Q: What does hybrid DFT (HSE06) give for a palladium dopant on a carbon site (PdC) in Si2CN4 (Aea2)?
A: The d_NN(Pd–N) at q = -1 is 1.76 Å, the displacement of Pd from the lattice site in charge state -1 is 0.45 Å, the d_NN(Pd–N) at q = -2 is 1.80 Å, the displacement of Pd from the lattice site in charge state -2 is 0.58 Å, the d_NN(Pd–N) at q = -3 is 2.03 Å and the displacement of Pd from the lattice site in charge state -3 is 0.85 Å.